Calculated properties

At the ωB97M-V//ωB97X-D3(BJ) level, the gas-phase dissociative ionization e⁻ + AlH2Me → AlHMe⁺ + H + 2 e⁻ (remark: not checked against measurements) shows a thermochemical threshold energy at 0 K of 10.12 eV. At the PBE0-D3(BJ)//ωB97X-D3(BJ) level, the gas-phase dissociative ionization e⁻ + SiF4(py) → SiF3(py)⁺ + F + 2 e⁻ (py: pyridine) (remark: not checked against measurements) shows a thermochemical threshold energy at 0 K of 11.31 eV. At the PBE0-D3(BJ)//ωB97X-D3(BJ) level, the polar dissociation of an isolated NbH4 molecule to NbH3⁺ and H⁻ by electron impact (remark: not checked against measurements) shows a thermochemical threshold energy at 0 K of 10.11 eV. At the CCSD(T)//ωB97X-D3(BJ) level, the dissociative attachment process e + CoH2F → F + CoH2⁻ in the gas phase (remark: not checked against measurements; some of this molecule's thresholds have a large triples correction; a ground state's spin is unsure; a species has a lower, rearranged form) shows a thermochemical threshold energy at 0 K of 2.22 eV. According to CCSD(T)//ωB97X-D3(BJ), the electron-induced loss of a singly charged iodine cation from gas-phase SI2 leaving neutral SI and 2 free electrons (remark: not checked against measurements) has a thermochemical threshold energy at 0 K of 11.78 eV. According to r2SCAN-D4//ωB97X-D3(BJ), the gas-phase dissociative ionization e⁻ + GeCl(NH2) → GeCl + NH2⁺ + 2 e⁻ (remark: not checked against measurements) has a thermochemical threshold energy at 0 K of 14.73 eV. At the PBE0-D3(BJ)//ωB97X-D3(BJ) level, the reaction TaF4(OH)(g) + e⁻ → TaF3(OH)⁺(g) + F(g) + 2e⁻ (remark: not checked against measurements) shows a thermochemical threshold energy at 0 K of 12.86 eV. At the r2SCAN-D4//ωB97X-D3(BJ) level, the In(CF3)2⁺ + CF3 + 2e⁻ channel in electron ionization of gas-phase In(CF3)3 (remark: not checked against measurements) shows a thermochemical threshold energy at 0 K of 9.74 eV.